Simulation summary

We ran PET-MAD-S 1.6 (machine-learned potential) on NaAg2AlCl6 (R3) (+2.4% biaxial strain in the (10-10) plane) and found that its atomic volume is 23 Å3/atom.